Within DFT-r2SCAN, L11 PtCu (R-3m) is found to have a plasma energy (a) of 8.0 eV and a plasma energy (c) of 5.0 eV.